First-principles data

With MACE-MPA-0 (machine-learned potential), we obtain for Co<sub>3</sub>Mn in R-3m (remark: without LO-TO splitting) a highest zone-center phonon of 223 cm⁻¹.

With EAM (force field), we obtain for AgCu8 in R-3 (remark: without LO-TO splitting) a highest zone-center phonon of 234 cm⁻¹.

Calculations on Ba2Pd6GeAs in R-3m with PBEsol (remark: without LO-TO splitting) yield a highest zone-center phonon of 295 cm⁻¹.

Calculations on IrRh<sub>2</sub>Zn in I-4m2 with PBEsol (remark: without LO-TO splitting) yield a highest zone-center phonon of 252 cm⁻¹.

With SevenNet-l3i5 (machine-learned potential), we obtain for CoMoNb<sub>2</sub> in P4/mmm (remark: without LO-TO splitting) a highest zone-center phonon of 217 cm⁻¹.

With PBEsol, we obtain for Fe2Al in I41/amd (remark: without LO-TO splitting) a highest zone-center phonon of 382 cm⁻¹.

With PBEsol, we obtain for CoTa<sub>8</sub> in I4/mmm (remark: without LO-TO splitting) a highest zone-center phonon of 182 cm⁻¹.

With PBEsol, we obtain for NbW4Mo5 in P4/mmm (remark: without LO-TO splitting) a highest zone-center phonon of 268 cm⁻¹.

With Stillinger-Weber (force field), we obtain for Hg<sub>3</sub>Te<sub>5</sub>Zn<sub>2</sub> in R3m (remark: without LO-TO splitting) a highest zone-center phonon of 265 cm⁻¹.

Calculations on Ca3W2N6 in I4/mmm with PBEsol (remark: without LO-TO splitting) yield a highest zone-center phonon of 923 cm⁻¹.

With PBEsol, we obtain for CoGe<sub>2</sub>RuSr in I-4m2 (remark: without LO-TO splitting) a highest zone-center phonon of 305 cm⁻¹.

With PBEsol, we obtain for AuCuSn<sub>3</sub> in P-1 (remark: without LO-TO splitting) a highest zone-center phonon of 179 cm⁻¹.

Calculations on BiSbSn<sub>2</sub>Te<sub>5</sub> in Cm with PET-OMat-S (machine-learned potential) (remark: without LO-TO splitting) yield a highest zone-center phonon of 134 cm⁻¹.

Calculations on Bi<sub>4</sub>Ni in P4/nbm with SevenNet-0 (machine-learned potential) (remark: without LO-TO splitting) yield a highest zone-center phonon of 125 cm⁻¹.

With MACE-MPA-0 (machine-learned potential), we obtain for GaSbSn<sub>2</sub> in I-42d (remark: without LO-TO splitting) a highest zone-center phonon of 196 cm⁻¹.

With PET-OMat-S (machine-learned potential), we obtain for CoPtNi2Al2 in P4mm (remark: without LO-TO splitting) a highest zone-center phonon of 325 cm⁻¹.

With PET-OMat-S (machine-learned potential), we obtain for CrMoW in P3m1 (remark: without LO-TO splitting) a highest zone-center phonon of 268 cm⁻¹.

With PBEsol, we obtain for TaNbMoMn in P4mm (remark: without LO-TO splitting) a highest zone-center phonon of 268 cm⁻¹.

Calculations on Zr2In in P63/mmc with PET-OMAD-S (machine-learned potential) (remark: without LO-TO splitting) yield a highest zone-center phonon of 201 cm⁻¹.

With PBEsol, we obtain for Ag<sub>4</sub>ScTi in P4/mmm (remark: without LO-TO splitting) a highest zone-center phonon of 233 cm⁻¹.

Calculations on PtPdCu2 in Fm-3m with PBEsol (remark: without LO-TO splitting) yield a highest zone-center phonon of 222 cm⁻¹.

Calculations on AuBaMg<sub>2</sub>Si in I4mm with PET-OMat-S (machine-learned potential) (remark: without LO-TO splitting) yield a highest zone-center phonon of 251 cm⁻¹.

With PBEsol, we obtain for Ge<sub>2</sub>Ni<sub>2</sub>TiZr in R3m (remark: without LO-TO splitting) a highest zone-center phonon of 292 cm⁻¹.

With PBEsol, we obtain for CuLaRhZn in R3m (remark: without LO-TO splitting) a highest zone-center phonon of 235 cm⁻¹.

With PBEsol, we obtain for Rb2LiAs in Cmcm (remark: without LO-TO splitting) a highest zone-center phonon of 469 cm⁻¹.

Calculations on Nb<sub>5</sub>Ta<sub>4</sub> in P-3m1 with PET-OMat-S (machine-learned potential) (remark: without LO-TO splitting) yield a highest zone-center phonon of 186 cm⁻¹.

With PBEsol, we obtain for MgMnPtRh in F-43m (remark: without LO-TO splitting) a highest zone-center phonon of 321 cm⁻¹.

Calculations on Bi<sub>2</sub>O<sub>6</sub>Zn in P-31m with MACE-MPA-0 (machine-learned potential) (remark: without LO-TO splitting) yield a highest zone-center phonon of 531 cm⁻¹.

With PBEsol, we obtain for Ir<sub>6</sub>NbTi<sub>5</sub> in Immm (remark: without LO-TO splitting) a highest zone-center phonon of 324 cm⁻¹.

Calculations on MoN<sub>4</sub>WZn<sub>2</sub> in P-6m2 with PBEsol (remark: without LO-TO splitting) yield a highest zone-center phonon of 725 cm⁻¹.

With MACE-MPA-0 (machine-learned potential), we obtain for HfNi<sub>5</sub>Sc<sub>4</sub> in P4/mmm (remark: without LO-TO splitting) a highest zone-center phonon of 228 cm⁻¹.

With PBEsol, we obtain for Cl<sub>2</sub>INa in P6<sub>3</sub>/mmc (remark: without LO-TO splitting) a highest zone-center phonon of 291 cm⁻¹.